Calculated properties

rev-vdW-DF2 gives atomic C on the Si-terminated IrSi(011) surface (axes b < a < c, 1.3 C atoms/nm², most stable site) a largest displacement of a host atom of 0.25 Å and a strain energy of the host lattice of 0.46 eV. LDA predicts that wurtzite AlN with Sc on 8.33% of the cation sites ((0001) film at +3% biaxial strain, one quasi-random Al44Sc4N48 cell, single domain) (remark: not checked against measurements) has an elastic constant C11 of 325 GPa, an elastic constant C12 of 114 GPa, an elastic constant C13 of 120 GPa, an elastic constant C33 of 224 GPa and an elastic constant C44 of 124 GPa. r2SCAN+rVV10 gives a single S adatom on Ru(0001) a distance to the nearest Ru atom (at its lowest site) of 2.30 Å, a height above the clean surface's outermost atom (at its lowest site) of 1.66 Å, a Bader charge (at its lowest site) of -0.50 e, a magnitude of its Hirshfeld spin moment (at its lowest site) of 0.00 μB and an energy in the hcp hollow less that in the fcc hollow of -0.122 eV. HSE06 ΔSCF on r2SCAN+rVV10 geometries predicts that a surface O atom (bonded to 3 Zn, and to Ga of the adsorbate; level with the adsorbate-free surface's top heavy atom) beside the adsorbed product of the step O-H* + GaMe3 → O-GaMe2* + CH4 on (0001)-oriented wurtzite-phase ZnO, surface-hydroxylated to 5.6 bridging OH groups/nm² (coverage 0.92 per nm²) (remark: its lab check passed, but had no case like this; the slab has an unscreened polarization field; the slab's own field lowers the top's lines by roughly 0.2 eV against the substrate's; the product may have lower forms) has a core-level O 1s binding energy (from the vacuum level of the adsorbate-free surface, calibrated to one measured line) of 532.44 eV and a core-level O 1s binding-energy shift (relative to the substrate's own line) of -0.67 eV.